Computed values

Crystal	Symmetry	Theory	Ratio of absorption cross-section to particle volume for a small sphere suspended in water at wavelengths of 400 to 700 nm [μm²/μm³]	Ratio of absorption cross-section to particle volume for a small sphere suspended in water at wavelengths of 700 to 1350 nm [μm²/μm³]
SrRuSi3	I4mm	r²SCAN	21	4.5
barium strontium gold germanide (BaSrAuGe₃)	No. 69	r²SCAN	12	6.5
ZrCuAgZn intermetallic	No. 216	r²SCAN	18	6.7
LaAl₇ intermetallic	No. 225	r²SCAN	6.8	2.4
Rh4Si3P	Pm	r²SCAN	7.8	4.6
CaScPt₂ intermetallic	No. 123	r²SCAN	35	4.5
Sc₃Ru₂PtGa₃ intermetallic	No. 189	r²SCAN	14	6.1
NiCuZn₄ intermetallic	No. 12	r²SCAN	17	3.8
lanthanum palladium phosphide (LaPd₄P₂)	No. 136	r²SCAN	19	6.2
barium zinc nitride (Ba₄Zn₄N)	No. 139	r²SCAN	32	14
YPd₂Al₄ intermetallic	No. 62	r²SCAN	18	5.2
yttrium indium titanium sulfide (Y₃In₃TiS₈)	No. 166	r²SCAN+rVV10	6.1	3.9
LaNi₃ZnAl intermetallic	No. 10	r²SCAN	21	5.3
Ca₃Ag₄Zn₂ intermetallic	No. 12	r²SCAN	27	5.0
LaCu₁₁Al intermetallic	No. 12	r²SCAN	19	2.9
nickel gold nitride (Ni₄AuN)	No. 15	r²SCAN	17	5.2
LaYPd2	P21/m	r²SCAN	19	7.6
ScGa intermetallic	No. 221	r²SCAN	13	3.2
CaMg₆In₄ intermetallic	No. 187	r²SCAN	9.6	4.1
Li₃Ba₂CdBi₄ intermetallic	No. 115	r²SCAN+rVV10	11	11
Pt₉CuIn₂ intermetallic	No. 123	r²SCAN	14	4.2
NiPd4Au	Pmmm	r²SCAN	17	3.8
Pt7InSn2Bi2	I4/mmm	r²SCAN	14	4.4
barium iridium gallium phosphide (BaIr₂GaP)	No. 107	r²SCAN	17	5.4